Relaxed structures from a DFT study of a Ga vacancy near the interface of pseudomorphic Al0.5Ga0.5N on GaN(0001)

They can include metastable forms and reference structures, such as a clean host or a free molecule. Learned potentials proposed many of the starting structures, and made any amorphous part.

A periodic cell (Al40Ga119N160, charge +1, net moment 4 μB), relaxed in r2SCAN:
319
Lattice="12.7344 0 0 0 11.0283 0 0 0 25.6158" pbc="T T T"
N 0.001 1.839 0.733
N 3.181 1.837 0.687
N 6.368 1.839 0.728
N 9.549 1.837 0.689
N 1.589 4.594 0.688
N 4.776 4.596 0.735
N 7.957 4.594 0.689
N 11.144 4.596 0.734
N 3.184 7.353 0.733
N 6.364 7.35 0.688
N 9.552 7.353 0.733
N 12.732 7.351 0.686
N 1.592 10.11 0.732
N 4.773 10.108 0.687
N 7.96 10.109 0.734
N 11.14 10.108 0.687
Ga 4.769 0.916 1.346
Ga 11.137 0.915 1.348
Ga 3.176 3.673 1.348
Ga 9.546 3.673 1.349
Ga 1.585 6.43 1.347
Ga 7.953 6.431 1.349
Ga 6.36 9.186 1.348
Ga 12.728 9.187 1.347
Ga 1.596 0.921 1.359
Ga 7.963 0.922 1.359
Ga 0.005 3.679 1.36
Ga 6.372 3.678 1.359
Ga 4.779 6.437 1.361
Ga 11.148 6.437 1.36
Ga 3.187 9.193 1.359
Ga 9.557 9.193 1.36
N 1.593 0.92 3.309
N 4.773 0.918 3.301
N 7.959 0.92 3.309
N 11.139 0.918 3.302
N 0.001 3.677 3.31
N 3.181 3.674 3.302
N 6.368 3.676 3.309
N 9.548 3.675 3.303
N 1.589 6.432 3.302
N 4.776 6.434 3.31
N 7.956 6.432 3.303
N 11.143 6.434 3.309
N 3.184 9.191 3.309
N 6.364 9.189 3.302
N 9.551 9.191 3.31
N 12.731 9.189 3.301
Ga 3.183 1.838 3.943
Ga 6.365 1.837 3.94
Ga 9.55 1.838 3.943
Ga 12.732 1.837 3.94
Ga 1.591 4.596 3.943
Ga 4.773 4.594 3.939
Ga 7.958 4.595 3.943
Ga 11.141 4.595 3.94
Ga 0 7.353 3.942
Ga 3.181 7.352 3.939
Ga 6.367 7.352 3.943
Ga 9.549 7.351 3.94
Ga 1.59 10.108 3.939
Ga 4.775 10.11 3.943
Ga 7.957 10.109 3.939
Ga 11.143 10.109 3.943
N 3.183 1.838 5.896
N 6.365 1.837 5.895
N 9.55 1.838 5.897
N 12.733 1.837 5.895
N 1.591 4.595 5.896
N 4.774 4.594 5.895
N 7.958 4.594 5.897
N 11.141 4.594 5.895
N -0.001 7.352 5.896
N 3.182 7.352 5.895
N 6.366 7.352 5.897
N 9.549 7.352 5.895
N 1.59 10.108 5.894
N 4.774 10.109 5.896
N 7.957 10.109 5.895
N 11.142 10.109 5.897
Ga 1.59 0.918 6.529
Ga 4.774 0.919 6.529
Ga 7.957 0.918 6.529
Ga 11.142 0.919 6.529
Ga 3.183 3.676 6.529
Ga 6.365 3.675 6.529
Ga 9.55 3.676 6.529
Ga 12.733 3.675 6.528
Ga 1.591 6.433 6.529
Ga 4.773 6.432 6.529
Ga 7.958 6.433 6.529
Ga 11.141 6.433 6.528
Ga -0.001 9.19 6.529
Ga 3.182 9.19 6.529
Ga 6.366 9.19 6.529
Ga 9.549 9.19 6.529
N 1.59 0.918 8.486
N 4.774 0.918 8.485
N 7.957 0.918 8.488
N 11.141 0.918 8.484
N 3.182 3.675 8.485
N 6.365 3.675 8.488
N 9.549 3.675 8.485
N 12.732 3.675 8.485
N 1.59 6.433 8.484
N 4.773 6.432 8.486
N 7.958 6.432 8.484
N 11.141 6.433 8.486
N 3.182 9.19 8.486
N 6.365 9.19 8.485
N 9.548 9.19 8.486
N 12.733 9.19 8.483
Ga 3.183 1.838 9.115
Ga 6.364 1.837 9.118
Ga 9.55 1.838 9.115
Ga 12.732 1.837 9.117
Ga 1.59 4.596 9.114
Ga 4.772 4.594 9.118
Ga 7.958 4.595 9.115
Ga 11.14 4.594 9.116
Ga -0.001 7.352 9.115
Ga 3.18 7.351 9.117
Ga 6.366 7.352 9.113
Ga 9.548 7.351 9.117
Ga 1.589 10.108 9.117
Ga 4.774 10.109 9.115
Ga 7.956 10.108 9.118
Ga 11.142 10.109 9.114
N 3.184 1.838 11.073
N 6.363 1.836 11.08
N 9.551 1.838 11.073
N 12.73 1.837 11.076
N 1.591 4.596 11.07
N 4.772 4.593 11.079
N 7.958 4.596 11.073
N 11.139 4.594 11.076
N 3.179 7.35 11.076
N 9.547 7.35 11.076
N 0 7.353 11.072
N 6.367 7.352 11.069
N 1.587 10.107 11.076
N 4.775 10.11 11.073
N 7.955 10.107 11.079
N 11.144 10.109 11.071
Ga 1.59 0.918 11.698
Ga 4.771 0.917 11.709
Ga 7.959 0.919 11.7
Ga 11.141 0.916 11.708
Ga -0.001 3.676 11.7
Ga 3.177 3.675 11.707
Ga 6.367 3.676 11.7
Ga 9.549 3.675 11.706
Ga 1.587 6.431 11.71
Ga 4.774 6.435 11.697
Ga 7.956 6.433 11.708
Ga 11.143 6.433 11.7
Ga 3.181 9.189 11.699
Ga 6.363 9.186 11.707
Ga 9.553 9.189 11.698
Ga 12.731 9.188 11.711
N 1.62 0.936 13.655
N 4.743 0.9 13.686
N 7.988 0.937 13.663
N 11.112 0.899 13.677
N 0.029 3.694 13.656
N 3.147 3.658 13.675
N 6.397 3.692 13.663
N 9.521 3.659 13.674
N 1.558 6.415 13.68
N 7.927 6.417 13.677
N 4.805 6.453 13.654
N 11.173 6.451 13.657
N 3.211 9.207 13.655
N 6.334 9.168 13.676
N 9.583 9.207 13.654
N 12.702 9.172 13.681
Al 3.177 1.84 14.249
Al 9.556 1.841 14.246
Al 7.965 4.598 14.246
Al 4.773 10.102 14.25
Ga 0 1.839 14.266
Ga 6.365 1.837 14.259
Al 1.588 4.596 14.256
Ga 4.767 4.599 14.256
Ga 11.144 4.597 14.268
Al 6.366 7.349 14.256
Al -0.001 7.353 14.257
Ga 3.181 7.352 14.267
Ga 9.553 7.352 14.267
Ga 1.59 10.109 14.268
Ga 7.959 10.1 14.256
Al 11.143 10.109 14.257
N 3.145 1.823 16.146
N 9.523 1.825 16.142
N 7.934 4.578 16.142
N 4.743 10.081 16.146
N 0.028 1.857 16.23
N 1.556 4.577 16.156
N 4.795 4.613 16.217
N 11.171 4.613 16.232
N 6.333 7.327 16.157
N 12.7 7.335 16.156
N 3.211 7.367 16.23
N 9.581 7.37 16.23
N 1.621 10.127 16.232
N 7.984 10.117 16.218
N 11.107 10.092 16.157
N 6.394 1.854 16.259
Al 7.971 0.914 16.744
Al 6.369 3.688 16.744
Al 1.592 0.921 16.788
Ga 4.761 0.91 16.765
Ga 11.136 0.916 16.791
Al 0.002 3.679 16.791
Ga 3.171 3.672 16.79
Ga 9.545 3.673 16.791
Ga 1.58 6.429 16.795
Al 4.775 6.433 16.788
Ga 7.955 6.428 16.792
Al 11.147 6.437 16.791
Al 3.184 9.189 16.788
Ga 6.357 9.18 16.79
Al 9.554 9.192 16.788
Ga 12.725 9.186 16.797
N 8.207 0.813 18.619
N 6.401 3.945 18.619
N 4.508 0.762 18.683
N 1.608 0.937 18.688
N 0.033 3.697 18.69
N 4.802 6.456 18.69
N 11.18 6.455 18.69
N 3.204 9.193 18.689
N 9.588 9.206 18.689
N 11.121 0.902 18.758
N 3.14 3.662 18.76
N 9.526 3.661 18.762
N 1.552 6.413 18.759
N 7.938 6.425 18.759
N 6.333 9.158 18.76
N 12.699 9.172 18.761
Ga 0.004 1.85 19.337
Al 1.575 4.599 19.333
Ga 11.161 4.609 19.335
Ga 3.174 7.345 19.337
Al 6.363 7.335 19.333
Ga 9.571 7.358 19.336
Al 12.728 7.354 19.332
Ga 1.591 10.111 19.334
Al 11.139 10.109 19.332
Al 3.12 1.864 19.352
Al 9.596 1.865 19.356
Ga 4.738 4.609 19.355
Al 8.007 4.622 19.356
Al 4.764 10.037 19.352
Ga 7.956 10.068 19.354
N 3.138 1.824 21.23
N 9.521 1.822 21.232
N 1.554 4.574 21.225
N 7.931 4.578 21.233
N 6.33 7.328 21.225
N 12.697 7.332 21.224
N 4.739 10.076 21.23
N 11.106 10.09 21.224
N 0.03 1.858 21.296
N 4.797 4.618 21.301
N 11.173 4.613 21.296
N 3.21 7.369 21.296
N 9.585 7.369 21.295
N 1.622 10.129 21.294
N 7.991 10.115 21.3
N 6.395 1.854 21.521
Al 1.587 0.918 21.876
Ga 4.729 0.892 21.866
Al 8.006 0.894 21.881
Ga 11.143 0.909 21.877
Al 0.003 3.68 21.874
Ga 3.166 3.676 21.884
Al 6.37 3.729 21.881
Ga 9.548 3.674 21.885
Ga 1.577 6.427 21.873
Al 4.774 6.444 21.875
Ga 7.953 6.439 21.877
Al 11.15 6.435 21.873
Al 3.177 9.186 21.875
Ga 6.358 9.177 21.883
Al 9.564 9.186 21.875
Ga 12.724 9.183 21.87
N 1.625 0.94 23.764
N 4.734 0.895 23.827
N 8.001 0.935 23.771
N 11.109 0.899 23.828
N 0.035 3.697 23.764
N 3.146 3.657 23.832
N 6.402 3.705 23.771
N 9.517 3.657 23.833
N 1.556 6.413 23.827
N 7.925 6.414 23.828
N 4.809 6.455 23.765
N 11.178 6.454 23.764
N 3.217 9.21 23.764
N 6.332 9.168 23.831
N 9.587 9.21 23.764
N 12.699 9.17 23.825
Ga 0.005 1.842 24.403
Al 3.174 1.837 24.411
Ga 6.371 1.84 24.397
Al 9.554 1.839 24.414
Al 1.585 4.595 24.411
Ga 4.773 4.602 24.407
Al 7.962 4.597 24.414
Ga 11.151 4.6 24.404
Al 6.363 7.348 24.412
Ga 3.185 7.354 24.402
Ga 9.559 7.355 24.403
Al 12.73 7.351 24.407
Ga 1.594 10.112 24.401
Al 4.769 10.101 24.41
Ga 7.965 10.103 24.407
Al 11.14 10.107 24.409

A periodic cell (Al40Ga119N160, charge +2, net moment 1 μB), relaxed in r2SCAN:
319
Lattice="12.7344 0 0 0 11.0283 0 0 0 25.6158" pbc="T T T"
N 0.019 1.827 0.732
N 3.204 1.82 0.663
N 6.382 1.823 0.705
N 9.561 1.821 0.678
N 1.607 4.58 0.681
N 4.798 4.576 0.697
N 7.96 4.573 0.655
N 11.158 4.583 0.731
N 0.012 7.339 0.687
N 3.201 7.339 0.728
N 6.377 7.336 0.681
N 9.563 7.336 0.732
N 1.608 10.099 0.732
N 4.787 10.102 0.669
N 7.973 10.097 0.729
N 11.155 10.095 0.692
Ga 4.786 0.904 1.344
Ga 11.15 0.904 1.349
Ga 3.197 3.659 1.334
Ga 9.552 3.661 1.337
Ga 1.6 6.417 1.349
Ga 7.963 6.409 1.339
Ga 6.372 9.173 1.343
Ga 1.616 0.912 1.358
Ga 7.977 0.91 1.356
Ga 0.019 3.668 1.362
Ga 6.385 3.662 1.351
Ga 4.795 6.415 1.35
Ga 11.16 6.423 1.362
Ga 0.008 9.174 1.354
Ga 3.205 9.181 1.356
Ga 9.569 9.178 1.362
N 1.604 0.913 3.306
N 4.782 0.91 3.295
N 7.966 0.913 3.303
N 11.148 0.911 3.301
N 0.01 3.67 3.309
N 3.192 3.666 3.289
N 6.375 3.666 3.299
N 9.553 3.668 3.292
N 1.598 6.424 3.3
N 4.784 6.422 3.3
N 7.963 6.42 3.294
N 11.151 6.427 3.309
N 0.007 9.182 3.304
N 3.195 9.184 3.305
N 6.371 9.181 3.296
N 9.558 9.183 3.309
Ga 0.007 1.83 3.939
Ga 3.193 1.832 3.941
Ga 6.373 1.83 3.939
Ga 9.557 1.833 3.939
Ga 1.602 4.587 3.939
Ga 4.782 4.585 3.936
Ga 7.965 4.587 3.939
Ga 11.146 4.587 3.936
Ga 0.007 7.345 3.944
Ga 3.191 7.344 3.936
Ga 6.374 7.343 3.937
Ga 9.554 7.343 3.937
Ga 1.6 10.102 3.94
Ga 4.784 10.103 3.942
Ga 7.963 10.101 3.938
Ga 11.149 10.103 3.943
N 0.001 1.835 5.895
N 3.186 1.836 5.897
N 6.367 1.835 5.895
N 9.55 1.836 5.895
N 1.594 4.592 5.895
N 4.776 4.591 5.893
N 7.958 4.592 5.894
N 11.142 4.592 5.893
N 9.55 7.349 5.894
N 0.001 7.35 5.898
N 3.185 7.351 5.893
N 6.368 7.351 5.893
N 1.593 10.108 5.897
N 4.777 10.109 5.897
N 7.958 10.107 5.895
N 11.143 10.107 5.897
Ga 1.592 0.918 6.53
Ga 4.776 0.918 6.531
Ga 7.958 0.917 6.529
Ga 11.142 0.917 6.527
Ga 3.184 3.674 6.529
Ga 6.367 3.674 6.528
Ga 9.551 3.674 6.526
Ga 12.733 3.674 6.526
Ga 1.592 6.432 6.525
Ga 4.776 6.431 6.524
Ga 7.959 6.431 6.526
Ga 11.141 6.431 6.527
Ga -0.001 9.189 6.528
Ga 3.184 9.189 6.529
Ga 6.367 9.189 6.528
Ga 9.55 9.188 6.527
N 1.585 0.924 8.494
N 4.769 0.922 8.494
N 7.951 0.923 8.492
N 11.135 0.922 8.486
N 3.177 3.678 8.489
N 6.362 3.678 8.492
N 9.545 3.679 8.484
N 12.726 3.679 8.487
N 1.585 6.437 8.484
N 4.77 6.437 8.485
N 7.954 6.437 8.485
N 11.135 6.436 8.488
N 3.179 9.195 8.493
N 6.36 9.195 8.489
N 9.544 9.194 8.488
N 12.727 9.195 8.488
Ga 3.177 1.842 9.118
Ga 6.36 1.841 9.12
Ga 9.546 1.843 9.113
Ga 12.722 1.842 9.116
Ga 1.583 4.601 9.11
Ga 4.768 4.6 9.111
Ga 7.957 4.6 9.112
Ga 11.133 4.599 9.116
Ga 3.176 7.354 9.112
Ga 6.363 7.356 9.111
Ga 9.544 7.357 9.116
Ga 12.727 7.357 9.112
Ga 1.582 10.112 9.114
Ga 4.771 10.114 9.119
Ga 7.953 10.112 9.116
Ga 11.135 10.115 9.117
N 3.173 1.846 11.092
N 6.351 1.845 11.096
N 9.539 1.848 11.075
N 12.712 1.846 11.083
N 1.577 4.607 11.072
N 4.76 4.606 11.076
N 7.954 4.606 11.073
N 11.124 4.602 11.082
N 3.168 7.359 11.077
N 6.36 7.363 11.074
N 9.537 7.364 11.082
N 12.722 7.363 11.074
N 1.574 10.116 11.081
N 4.768 10.121 11.095
N 7.947 10.118 11.082
N 11.129 10.123 11.082
Ga 1.567 0.927 11.692
Ga 4.761 0.929 11.713
Ga 7.955 0.927 11.696
Ga 11.12 0.929 11.719
Ga 3.165 3.695 11.697
Ga 6.358 3.697 11.687
Ga 9.537 3.68 11.716
Ga 12.718 3.687 11.698
Ga 1.574 6.444 11.704
Ga 4.765 6.447 11.694
Ga 7.949 6.442 11.707
Ga 11.13 6.443 11.699
Ga 3.165 9.196 11.691
Ga 6.364 9.194 11.708
Ga 9.539 9.201 11.707
Ga 12.714 9.198 11.708
N 6.384 3.725 13.648
N 1.587 0.949 13.66
N 7.978 0.949 13.664
N 11.079 0.918 13.703
N 0.009 3.708 13.661
N 3.128 3.685 13.674
N 9.502 3.659 13.695
N 1.541 6.434 13.68
N 7.918 6.43 13.678
N 4.792 6.471 13.654
N 11.155 6.465 13.659
N 3.192 9.219 13.658
N 6.334 9.182 13.693
N 9.559 9.23 13.675
N 12.682 9.19 13.685
N 4.726 0.92 13.752
Al 3.122 1.878 14.207
Ga 6.397 1.892 14.227
Al 1.563 4.619 14.247
Al 4.763 10.083 14.216
Al 9.521 1.849 14.294
Ga 12.698 1.858 14.269
Ga 4.759 4.618 14.259
Al 7.951 4.616 14.257
Ga 11.121 4.611 14.27
Ga 3.166 7.36 14.262
Al 6.36 7.355 14.253
Ga 9.537 7.369 14.27
Al 12.713 7.369 14.252
Ga 1.568 10.12 14.262
Ga 7.948 10.135 14.293
Al 11.123 10.125 14.264
N 7.916 4.592 16.143
N 9.441 1.817 16.225
N 3.104 1.851 16.153
N 6.368 1.9 16.241
N 12.725 1.87 16.242
N 1.53 4.598 16.151
N 4.772 4.636 16.212
N 11.148 4.628 16.235
N 6.324 7.343 16.155
N 3.198 7.396 16.231
N 9.566 7.397 16.234
N 12.683 7.356 16.153
N 1.606 10.146 16.235
N 4.736 10.095 16.163
N 11.091 10.111 16.166
Ga 4.753 0.951 16.337
N 7.961 10.175 16.288
Al 1.55 0.931 16.777
Ga 11.089 0.928 16.806
Ga 3.154 3.725 16.769
Al 6.349 3.739 16.85
Ga 9.517 3.694 16.809
Al 12.71 3.7 16.788
Ga 7.95 6.432 16.799
Ga 1.562 6.456 16.778
Al 4.763 6.453 16.792
Al 11.129 6.455 16.79
Al 3.162 9.21 16.783
Ga 6.368 9.175 16.788
Al 9.542 9.213 16.801
Ga 12.704 9.202 16.796
Al 7.867 0.96 16.886
N 1.588 0.953 18.679
N 0.022 3.712 18.69
N 3.115 3.72 18.732
N 6.402 3.883 18.654
N 1.541 6.457 18.745
N 4.782 6.496 18.687
N 11.182 6.473 18.686
N 9.587 9.237 18.697
N 3.223 9.259 18.686
N 11.035 0.915 18.773
N 9.516 3.67 18.767
N 7.971 6.444 18.755
N 6.371 9.125 18.752
N 12.7 9.202 18.763
N 7.798 0.984 18.937
Ga 12.647 1.869 19.334
Ga 4.818 4.602 19.303
Al 7.94 4.606 19.303
Ga 11.134 4.624 19.335
Al 1.544 4.66 19.322
Ga 3.171 7.336 19.335
Al 6.39 7.28 19.321
Ga 9.573 7.366 19.339
Al 12.716 7.377 19.333
Al 11.13 10.123 19.347
Al 9.506 1.893 19.399
Al 2.83 2.066 19.426
Al 4.818 9.781 19.436
Ga 7.975 10.047 19.388
Ga 1.585 10.125 19.35
N 6.505 1.269 19.6
N 6.531 1.676 21.01
N 3.183 1.8 21.19
N 1.573 4.566 21.209
N 7.965 4.567 21.201
N 6.347 7.308 21.212
N 12.713 7.328 21.222
N 4.757 10.047 21.231
N 11.126 10.082 21.234
N 0.062 1.849 21.283
N 9.564 1.812 21.261
N 4.82 4.589 21.267
N 11.196 4.607 21.291
N 3.225 7.36 21.288
N 9.607 7.352 21.296
N 1.639 10.118 21.295
N 8.027 10.063 21.319
Al 6.414 3.659 21.727
Ga 4.81 0.877 21.802
Al 8.069 0.847 21.87
Al 1.603 0.894 21.887
Ga 11.173 0.899 21.893
Al 0.02 3.675 21.873
Ga 3.2 3.696 21.878
Ga 9.569 3.675 21.881
Ga 1.588 6.423 21.877
Al 4.798 6.413 21.861
Ga 7.976 6.408 21.866
Al 11.167 6.423 21.876
Ga 6.406 9.133 21.907
Ga 0 9.171 21.882
Al 3.178 9.165 21.895
Al 9.598 9.153 21.894
N 6.426 3.635 23.649
N 4.774 0.886 23.749
N 8.014 0.916 23.74
N 4.829 6.429 23.747
N 1.651 0.926 23.757
N 11.135 0.883 23.833
N 3.165 3.638 23.808
N 9.54 3.642 23.823
N 0.055 3.683 23.758
N 1.574 6.398 23.822
N 7.937 6.391 23.815
N 11.198 6.439 23.763
N 6.35 9.147 23.832
N 3.236 9.194 23.765
N 9.61 9.19 23.775
N 12.72 9.157 23.828
Ga 0.026 1.833 24.41
Al 3.206 1.82 24.39
Ga 6.397 1.819 24.381
Al 9.57 1.824 24.405
Al 1.603 4.58 24.409
Ga 4.816 4.564 24.363
Al 7.965 4.562 24.373
Ga 11.167 4.587 24.406
Al 0.012 7.336 24.414
Ga 3.209 7.331 24.404
Al 6.379 7.321 24.41
Ga 9.572 7.33 24.407
Ga 1.612 10.096 24.412
Al 4.791 10.092 24.397
Ga 7.988 10.088 24.409
Al 11.16 10.091 24.421

A periodic cell (Al40Ga119N160, charge +1, net moment 2 μB), relaxed in r2SCAN:
319
Lattice="12.7344 0 0 0 11.0283 0 0 0 25.6158" pbc="T T T"
N 3.178 1.834 0.683
N 6.366 1.836 0.714
N 9.545 1.836 0.683
N 12.732 1.836 0.731
N 1.589 4.592 0.689
N 4.776 4.593 0.732
N 7.956 4.592 0.684
N 11.143 4.596 0.732
N 3.184 7.35 0.733
N 6.364 7.348 0.686
N 9.549 7.352 0.732
N 12.731 7.351 0.687
N 1.59 10.108 0.729
N 4.771 10.104 0.683
N 7.957 10.108 0.729
N 11.137 10.107 0.683
Ga 4.768 0.914 1.341
Ga 11.133 0.914 1.347
Ga 3.175 3.668 1.348
Ga 9.544 3.671 1.347
Ga 1.584 6.428 1.35
Ga 6.358 9.185 1.347
Ga 12.726 9.186 1.347
Ga 1.593 0.919 1.359
Ga 7.959 0.922 1.355
Ga 0.003 3.676 1.36
Ga 6.372 3.673 1.355
Ga 4.778 6.434 1.361
Ga 7.952 6.427 1.35
Ga 11.147 6.436 1.361
Ga 3.185 9.191 1.359
Ga 9.554 9.192 1.36
N 1.591 0.918 3.307
N 4.772 0.916 3.296
N 7.957 0.919 3.304
N 11.137 0.916 3.3
N -0.001 3.676 3.308
N 3.18 3.673 3.3
N 6.367 3.674 3.305
N 9.547 3.674 3.3
N 1.587 6.431 3.302
N 4.775 6.432 3.308
N 7.955 6.43 3.301
N 11.142 6.433 3.309
N 3.183 9.189 3.308
N 6.363 9.187 3.299
N 9.55 9.19 3.308
N 12.729 9.188 3.3
Ga 3.183 1.836 3.941
Ga 6.364 1.835 3.938
Ga 9.549 1.837 3.941
Ga 12.731 1.836 3.939
Ga 1.591 4.594 3.942
Ga 4.773 4.592 3.938
Ga 7.958 4.593 3.942
Ga 11.14 4.593 3.94
Ga 3.181 7.35 3.94
Ga -0.001 7.352 3.944
Ga 6.366 7.351 3.943
Ga 9.548 7.35 3.94
Ga 1.588 10.107 3.939
Ga 4.774 10.108 3.941
Ga 7.955 10.108 3.938
Ga 11.141 10.108 3.943
N 3.182 1.836 5.894
N 6.364 1.836 5.892
N 9.549 1.837 5.894
N 12.731 1.837 5.893
N 1.59 4.594 5.895
N 4.774 4.594 5.892
N 7.957 4.594 5.896
N 11.141 4.594 5.894
N 3.182 7.35 5.894
N 6.366 7.351 5.895
N 9.549 7.351 5.894
N 12.733 7.351 5.897
N 1.589 10.107 5.893
N 4.773 10.107 5.894
N 7.957 10.108 5.892
N 11.141 10.108 5.895
Ga 1.589 0.917 6.526
Ga 4.773 0.917 6.528
Ga 7.956 0.917 6.527
Ga 11.141 0.917 6.528
Ga 3.182 3.675 6.526
Ga 6.365 3.674 6.527
Ga 9.55 3.675 6.527
Ga 12.733 3.675 6.528
Ga 1.59 6.432 6.53
Ga 4.773 6.432 6.529
Ga 7.957 6.433 6.53
Ga 11.14 6.432 6.53
Ga 3.18 9.188 6.528
Ga 6.365 9.188 6.527
Ga 9.548 9.189 6.529
Ga 12.732 9.189 6.53
N 1.588 0.917 8.483
N 4.772 0.916 8.483
N 7.957 0.917 8.485
N 11.141 0.917 8.483
N -0.001 3.675 8.486
N 3.182 3.676 8.48
N 6.365 3.675 8.485
N 9.551 3.676 8.482
N 1.591 6.432 8.486
N 4.774 6.433 8.486
N 7.957 6.435 8.486
N 11.14 6.434 8.488
N 3.18 9.187 8.485
N 6.366 9.187 8.482
N 9.548 9.19 8.486
N 12.731 9.19 8.485
Ga 3.179 1.839 9.109
Ga 6.363 1.836 9.114
Ga 9.551 1.838 9.111
Ga 12.731 1.836 9.116
Ga 1.593 4.594 9.116
Ga 4.772 4.594 9.115
Ga 7.96 4.596 9.111
Ga 11.142 4.595 9.116
Ga 3.182 7.349 9.12
Ga 0 7.353 9.116
Ga 6.366 7.352 9.119
Ga 9.548 7.353 9.12
Ga 1.589 10.107 9.117
Ga 4.774 10.104 9.111
Ga 7.955 10.106 9.116
Ga 11.14 10.108 9.117
N 3.177 1.842 11.063
N 6.36 1.834 11.074
N 9.553 1.84 11.066
N 12.729 1.836 11.075
N 1.597 4.595 11.074
N 4.772 4.594 11.075
N 7.963 4.599 11.067
N 11.144 4.598 11.075
N 3.183 7.346 11.082
N 0.003 7.355 11.074
N 6.367 7.353 11.08
N 9.547 7.355 11.082
N 1.588 10.106 11.077
N 4.775 10.099 11.066
N 7.954 10.105 11.076
N 11.139 10.109 11.076
Ga 1.589 0.919 11.698
Ga 4.759 0.909 11.688
Ga 7.962 0.918 11.688
Ga 11.139 0.918 11.709
Ga 0.004 3.676 11.698
Ga 3.185 3.673 11.712
Ga 6.369 3.68 11.686
Ga 9.553 3.677 11.7
Ga 1.589 6.431 11.712
Ga 4.776 6.429 11.709
Ga 7.957 6.433 11.71
Ga 11.144 6.438 11.7
Ga 3.181 9.187 11.701
Ga 6.364 9.19 11.717
Ga 9.546 9.194 11.71
Ga 12.73 9.191 11.713
N 4.716 0.882 13.642
N 7.992 0.941 13.643
N 6.407 3.695 13.641
N 1.615 0.935 13.653
N 11.108 0.903 13.679
N 0.04 3.695 13.654
N 3.165 3.657 13.688
N 9.531 3.666 13.668
N 1.561 6.414 13.682
N 4.811 6.44 13.675
N 7.93 6.417 13.683
N 11.174 6.463 13.657
N 3.209 9.198 13.657
N 6.341 9.175 13.696
N 9.57 9.218 13.678
N 12.698 9.177 13.684
Ga 6.333 1.819 14.193
Al 9.551 1.849 14.241
Al 7.971 4.593 14.24
Al 3.178 1.828 14.255
Ga 12.732 1.839 14.268
Al 1.6 4.595 14.254
Ga 4.796 4.58 14.279
Ga 11.156 4.604 14.257
Ga 3.185 7.347 14.273
Al 0.004 7.359 14.256
Al 6.371 7.351 14.261
Ga 9.551 7.357 14.271
Ga 1.591 10.11 14.271
Al 4.765 10.106 14.257
Ga 7.953 10.133 14.285
Al 11.14 10.116 14.261
N 3.131 1.813 16.146
N 6.319 1.812 16.104
N 9.512 1.848 16.14
N 7.95 4.568 16.14
N 4.732 10.07 16.148
N 0.015 1.857 16.232
N 1.578 4.576 16.154
N 11.203 4.639 16.214
N 3.225 7.348 16.239
N 6.34 7.327 16.167
N 12.713 7.347 16.155
N 9.573 7.384 16.243
N 1.62 10.124 16.235
N 11.098 10.098 16.165
N 4.858 4.568 16.287
N 7.971 10.19 16.3
Al 7.888 1.036 16.733
Al 6.434 3.562 16.726
Al 1.586 0.921 16.797
Ga 4.747 0.9 16.85
Ga 11.112 0.928 16.787
Ga 3.185 3.647 16.774
Al 0.018 3.682 16.781
Ga 9.592 3.701 16.794
Ga 1.586 6.425 16.794
Al 4.791 6.408 16.778
Ga 7.953 6.41 16.783
Al 11.16 6.456 16.781
Al 3.186 9.182 16.794
Ga 6.34 9.192 16.779
Al 9.539 9.215 16.784
Ga 12.724 9.197 16.798
N 7.823 1.88 18.491
N 7.12 3.096 18.488
N 4.59 0.802 18.73
N 1.569 0.944 18.694
N 0.065 3.693 18.679
N 4.807 6.403 18.691
N 11.206 6.503 18.681
N 3.196 9.168 18.693
N 9.558 9.213 18.695
N 11.026 0.919 18.755
N 3.129 3.632 18.751
N 9.717 3.778 18.76
N 7.914 6.35 18.759
N 1.551 6.405 18.765
N 6.299 9.112 18.757
N 12.682 9.199 18.763
Al 3.176 1.787 19.326
Ga 12.709 1.846 19.327
Al 9.57 2.004 19.337
Al 8.112 4.532 19.337
Al 1.565 4.587 19.333
Al 6.352 7.275 19.34
Ga 9.573 7.306 19.329
Al 0.006 7.387 19.333
Ga 3.154 7.365 19.34
Ga 1.593 10.125 19.324
Al 4.736 10.118 19.328
Al 11.12 10.133 19.336
Ga 4.522 4.681 19.427
Ga 11.263 4.669 19.35
Ga 7.916 9.804 19.426
N 3.122 1.812 21.225
N 9.509 1.832 21.21
N 1.563 4.57 21.225
N 7.934 4.568 21.21
N 6.333 7.321 21.225
N 12.703 7.339 21.225
N 4.725 10.062 21.226
N 11.098 10.094 21.224
N 0.013 1.859 21.291
N 4.805 4.607 21.292
N 11.197 4.631 21.312
N 3.214 7.355 21.297
N 9.581 7.367 21.286
N 1.617 10.125 21.291
N 7.983 10.118 21.286
N 6.377 1.841 21.506
Ga 4.727 0.889 21.836
Al 1.577 0.915 21.866
Al 7.984 0.918 21.856
Ga 11.128 0.919 21.868
Ga 3.148 3.634 21.894
Al 0.008 3.676 21.882
Al 6.384 3.695 21.861
Ga 9.563 3.682 21.883
Ga 1.576 6.422 21.877
Al 4.778 6.45 21.891
Ga 7.955 6.422 21.872
Al 11.159 6.444 21.882
Al 3.171 9.184 21.871
Ga 6.316 9.174 21.892
Al 9.577 9.183 21.883
Ga 12.725 9.19 21.869
N 1.618 0.937 23.759
N 4.727 0.888 23.818
N 8.002 0.93 23.751
N 11.102 0.899 23.821
N 0.038 3.694 23.769
N 3.148 3.653 23.832
N 6.403 3.706 23.755
N 9.519 3.657 23.826
N 1.553 6.41 23.828
N 4.81 6.449 23.767
N 7.925 6.41 23.821
N 11.176 6.459 23.768
N 3.212 9.203 23.762
N 6.33 9.164 23.829
N 9.581 9.208 23.761
N 12.694 9.171 23.823
Ga 0.001 1.838 24.402
Al 3.173 1.826 24.407
Ga 6.363 1.833 24.378
Al 9.548 1.836 24.408
Al 1.585 4.593 24.415
Ga 4.778 4.593 24.408
Al 7.959 4.592 24.41
Ga 11.153 4.601 24.404
Al 6.365 7.343 24.414
Ga 3.181 7.353 24.406
Ga 9.555 7.352 24.407
Al 12.73 7.353 24.411
Ga 1.591 10.111 24.399
Al 4.761 10.103 24.407
Ga 7.961 10.108 24.405
Al 11.137 10.109 24.408
